formula & case & functional & result \\
\hline
gas-phase ligand-exchange TS for ReF$_{6}$ + AlI$_{3}$ → ReF$_{5}$I + AlFI$_{2}$ & doublet path, step 2 of 2 & ωB97X-D3(BJ) & absolute value of the imaginary frequency 65 1/cm; Hirshfeld charge of the first reactant fragment -0.14 e; fragment spin population of reactant 1 0.98 \\
gas-phase ligand-exchange TS for MoOCl$_{3}$ + Zn(C$_{2}$H$_{5}$)$_{2}$ → MoO(C$_{2}$H$_{5}$)Cl$_{2}$ + Zn(C$_{2}$H$_{5}$)Cl & S = 1/2 pathway & ωB97X-D3(BJ) & absolute value of the imaginary frequency 73 1/cm; Hirshfeld charge of the first reactant fragment 0.07 e; fragment spin population of reactant 1 1.00 \\
transition state of the gas-phase protolysis Pt(CH3)CpF2 + HF → PtCpF3 + CH4 & singlet reaction channel & ωB97X-D3(BJ) & absolute value of the imaginary frequency 176 1/cm; platinum–hydrogen interatomic distance for the additional bond joining the reactants 2.08 Å; Mayer bond order for the additional inter-reactant Pt-H bond 0.14; Hirshfeld charge of the first reactant fragment 0.47 e \\
transition structure for gas-phase ligand exchange, ReCl$_{5}$ + SiH$_{3}$N(CH$_{3}$)$_{2}$ → Re(N(CH$_{3}$)$_{2}$)Cl$_{4}$ + SiH$_{3}$Cl & S = 1 pathway & ωB97X-D3(BJ) & absolute value of the imaginary frequency 128 1/cm; Hirshfeld charge of the first reactant fragment -0.04 e; fragment spin population of reactant 1 1.97 \\
first-order saddle point on the gas-phase protolysis pathway from SiH$_{2}$Cl$_{2}$ + HBr to SiH$_{2}$BrCl + HCl & singlet reaction channel & ωB97X-D3(BJ) & absolute value of the imaginary frequency 271 1/cm; Hirshfeld charge of the first reactant fragment 0.10 e \\
first-order saddle point on the gas-phase protolysis pathway from Al(CH$_{3}$)$_{2}$Cl + CH$_{3}$CH$_{2}$OH to Al(CH$_{3}$CH$_{2}$O)(CH$_{3}$)Cl + CH$_{4}$ & singlet reaction channel & ωB97X-D3(BJ) & absolute value of the imaginary frequency 1353 1/cm; aluminum–hydrogen interatomic distance for the additional bond joining the reactants 1.79 Å; Mayer bond order for the additional inter-reactant Al-H bond 0.15; Hirshfeld charge of the first reactant fragment -0.04 e \\
the transition state of the gas-phase ligand exchange SiH(CH2CH3)2(CH3) + Zn(C2H5)2 → SiH(CH2CH3)3 + Zn(C2H5)(CH3) & singlet path & ωB97X-D3(BJ) & absolute value of the imaginary frequency 254 1/cm; silicon–zinc interatomic distance for the additional bond joining the reactants 2.43 Å; Mayer bond order for the additional inter-reactant Si-Zn bond 0.26; Hirshfeld charge of the first reactant fragment -0.14 e \\
the transition state of the gas-phase protolysis TiI4 + HBr → TiBrI3 + HI & singlet path & ωB97X-D3(BJ) & absolute value of the imaginary frequency 562 1/cm; Hirshfeld charge of the first reactant fragment 0.00 e \\
transition state of the gas-phase addition RuO4 + SiCl(CH3)3 → RuO3(Si(CH3)3(O))Cl & singlet reaction channel & ωB97X-D3(BJ) & absolute value of the imaginary frequency 180 1/cm; Hirshfeld charge of the first reactant fragment 0.09 e \\
first-order saddle point on the gas-phase protolysis pathway from Ta(CH$_{3}$O)$_{3}$(NH$_{2}$)$_{2}$ + NH$_{3}$ to Ta(CH$_{3}$O)$_{2}$(NH$_{2}$)$_{3}$ + CH$_{3}$OH & singlet reaction channel & ωB97X-D3(BJ) & absolute value of the imaginary frequency 737 1/cm; Hirshfeld charge of the first reactant fragment 0.02 e \\
transition state of the gas-phase ligand exchange Ir(acac)(cod) + AlI3 → Ir(cod)I + Al(acac)I2 & singlet path, step 2 of 2; acac: acetylacetonate, cod: 1,5-cyclooctadiene & ωB97X-D3(BJ) & absolute value of the imaginary frequency 50 1/cm; iridium–iodine interatomic distance for the additional bond joining the reactants 2.94 Å; Mayer bond order for the additional inter-reactant Ir-I bond 0.30; Hirshfeld charge of the first reactant fragment 0.05 e \\
first-order saddle point on the gas-phase protolysis pathway from SnH(CH$_{3}$)$_{3}$ + H$_{2}$ to SnH$_{2}$(CH$_{3}$)$_{2}$ + CH$_{4}$ & singlet reaction channel & ωB97X-D3(BJ) & absolute value of the imaginary frequency 1871 1/cm; tin–hydrogen interatomic distance for the additional bond joining the reactants 1.94 Å; Mayer bond order for the additional inter-reactant Sn-H bond 0.25; Hirshfeld charge of the first reactant fragment 0.13 e \\
the transition state of the gas-phase protolysis TaH3Cp2 + HCl → TaH2Cp2Cl + H2 & singlet path & ωB97X-D3(BJ) & absolute value of the imaginary frequency 506 1/cm; tantalum–hydrogen interatomic distance for the additional bond joining the reactants 2.55 Å; Mayer bond order for the additional inter-reactant Ta-H bond 0.14; Hirshfeld charge of the first reactant fragment 0.49 e \\
the transition state of the gas-phase ligand exchange MoO2Br2 + GeH4 → MoH(O)2Br + GeH3Br & singlet path & ωB97X-D3(BJ) & absolute value of the imaginary frequency 265 1/cm; molybdenum–germanium interatomic distance for the additional bond joining the reactants 3.25 Å; Mayer bond order for the additional inter-reactant Mo-Ge bond 0.18; Hirshfeld charge of the first reactant fragment -0.15 e \\
transition state for gas-phase oxidative addition of HI to Co(CH$_{2}$CHCH$_{2}$)(CO)$_{2}$ to give CoH(CH$_{2}$CHCH$_{2}$)I(CO)$_{2}$ & step 2 of 2 along the singlet reaction coordinate & ωB97X-D3(BJ) & absolute value of the imaginary frequency 110 1/cm; Hirshfeld charge of the first reactant fragment 0.09 e \\
gas-phase ligand-exchange TS for Al(CH$_{3}$)$_{2}$Cl + SiH$_{2}$I$_{2}$ → Al(CH$_{3}$)ClI + SiH$_{2}$ICH$_{3}$ & singlet reaction channel & ωB97X-D3(BJ) & absolute value of the imaginary frequency 219 1/cm; aluminum–silicon interatomic distance for the additional bond joining the reactants 2.83 Å; Mayer bond order for the additional inter-reactant Al-Si bond 0.16; Hirshfeld charge of the first reactant fragment -0.01 e \\
TS for the abstraction ZrCl$_{4}$ + GeH$_{3}$ → ZrCl$_{3}$ + GeH$_{3}$Cl in the gas phase & S = 1/2 pathway & ωB97X-D3(BJ) & absolute value of the imaginary frequency 90 1/cm; zirconium–germanium interatomic distance for the additional bond joining the reactants 3.05 Å; Mayer bond order for the additional inter-reactant Zr-Ge bond 0.33; Hirshfeld charge of the first reactant fragment -0.27 e; fragment spin population of reactant 1 0.83 \\
aqueous OH⁻ cleavage transition state of the Y-O bond in the Y(OH)F(H$_{2}$O)-OY(OH)$_{2}$(H$_{2}$O) cluster model of Y$_{2}$O$_{3}$ & 3 further explicit waters, etchant at 1 mol/L, hydrolysis; at this point: Y-O breaks & B3LYP-D4/C-PCM & absolute value of the imaginary frequency 56 1/cm \\
the transition state of the gas-phase ligand exchange Ti(N(CH3)2)2Cl2 + SiH2Cl2 → Ti(N(CH3)2)Cl3 + SiH2ClN(CH3)2 & singlet path, step 1 of 2 & ωB97X-D3(BJ) & absolute value of the imaginary frequency 86 1/cm; Hirshfeld charge of the first reactant fragment 0.01 e \\
gas-phase ligand-exchange TS for SiBr$_{4}$ + SiH$_{2}$Cl$_{2}$ → SiHBr$_{3}$ + SiHBrCl$_{2}$ & singlet reaction channel & ωB97X-D3(BJ) & absolute value of the imaginary frequency 113 1/cm; silicon–silicon distance for the additional bond joining the two reactants 3.00 Å; Mayer BO of the additional intermolecular Si-Si bond between the reactants 0.14; Hirshfeld charge of the first reactant fragment 0.09 e \\
the transition state of the gas-phase protolysis Zn(C2H5)(NH2) + NH3 → Zn(NH2)2 + C2H6 & singlet path & ωB97X-D3(BJ) & absolute value of the imaginary frequency 1612 1/cm; zinc–hydrogen interatomic distance for the additional bond joining the reactants 1.84 Å; Mayer bond order for the additional inter-reactant Zn-H bond 0.14; Hirshfeld charge of the first reactant fragment 0.05 e \\
the transition state of the gas-phase protolysis SiCl2(CH3)2 + HCl → SiCl3CH3 + CH4 & singlet path & ωB97X-D3(BJ) & absolute value of the imaginary frequency 513 1/cm; silicon–hydrogen interatomic distance for the additional bond joining the reactants 1.81 Å; Mayer bond order for the additional inter-reactant Si-H bond 0.17; Hirshfeld charge of the first reactant fragment 0.21 e \\
transition state of the gas-phase protolysis WO2Cl2 + HN(CH3)2 → WO2(N(CH3)2)Cl + HCl & singlet reaction channel & ωB97X-D3(BJ) & absolute value of the imaginary frequency 373 1/cm; Hirshfeld charge of the first reactant fragment -0.20 e \\
transition state of the gas-phase addition WOF4 + SiH3N(CH3)2 → W(N(CH3)2)(SiH3O)F4 & singlet reaction channel & ωB97X-D3(BJ) & absolute value of the imaginary frequency 123 1/cm; Hirshfeld charge of the first reactant fragment -0.05 e \\
gas-phase ligand-exchange TS for WOF$_{4}$ + SiH$_{2}$Cl$_{2}$ → WH(O)F$_{3}$ + SiHCl$_{2}$F & singlet reaction channel & ωB97X-V & absolute value of the imaginary frequency 72 1/cm; tungsten–silicon interatomic distance for the additional bond joining the reactants 3.02 Å; Mayer bond order for the additional inter-reactant W-Si bond 0.18; Hirshfeld charge of the first reactant fragment 0.01 e \\
the transition state of the gas-phase silylation NiCl2 + Si2Cl6 → Ni(SiCl3)Cl + SiCl4 & triplet path & ωB97X-D3(BJ) & absolute value of the imaginary frequency 66 1/cm; nickel–chlorine interatomic distance for the additional bond joining the reactants 2.48 Å; nickel–silicon interatomic distance for the additional bond joining the reactants 2.57 Å; Mayer bond order for the additional inter-reactant Ni-Si bond 0.29; Hirshfeld charge of the first reactant fragment -0.17 e; fragment spin population of reactant 1 1.68 \\
the transition state of the gas-phase protolysis PtCl2(CO)2 + H2O2 → Pt(OOH)Cl(CO)2 + HCl & singlet path & ωB97X-D3(BJ) & absolute value of the imaginary frequency 115 1/cm; chlorine–hydrogen interatomic distance for the additional bond joining the reactants 2.09 Å; Mayer bond order for the additional inter-reactant Cl-H bond 0.19; Hirshfeld charge of the first reactant fragment -0.04 e \\
transition state of the gas-phase protolysis Ru(C2H5)Cp(CO)2 + CH3OH → Ru(CH3O)Cp(CO)2 + C2H6 & step 2 of 2 along the singlet reaction coordinate & ωB97X-D3(BJ) & absolute value of the imaginary frequency 66 1/cm; carbon–oxygen interatomic distance for the additional bond joining the reactants 1.41 Å; Mayer bond order for the additional inter-reactant C-O bond 0.76; Hirshfeld charge of the first reactant fragment -0.03 e \\
the transition state of the gas-phase ligand exchange VOCl3 + SiH2I2 → VOCl2I + SiH2ClI & singlet path & ωB97X-D3(BJ) & absolute value of the imaginary frequency 97 1/cm; Hirshfeld charge of the first reactant fragment -0.09 e \\
the transition state of the gas-phase protolysis SnCl2 + CH3C(O)OH → Sn(CH3C(O)O)Cl + HCl & singlet path & ωB97X-D3(BJ) & absolute value of the imaginary frequency 108 1/cm; Hirshfeld charge of the first reactant fragment 0.13 e \\
second transition state in the aqueous oxidation of the In-P bond of InCl$_{2}$(H$_{2}$O)-PH$_{2}$ (a cluster model of InP) by H$_{2}$O$_{2}$ & 3 further explicit waters, etchant at 1 mol/L, multistep oxidation; at this point: In-O forms and H transfer & B3LYP-D4/C-PCM & absolute value of the imaginary frequency 991 1/cm; d(In–O) of the forming bond 2.504 Å \\
the transition state of the gas-phase abstraction Zn(CH3)2 + Cl → Zn(CH2)(CH3) + HCl & doublet path & ωB97X-D3(BJ) & absolute value of the imaginary frequency 885 1/cm; carbon–chlorine interatomic distance for the additional bond joining the reactants 2.86 Å; Mayer bond order for the additional inter-reactant C-Cl bond 0.12; Hirshfeld charge of the first reactant fragment 0.23 e; fragment spin population of reactant 1 0.65 \\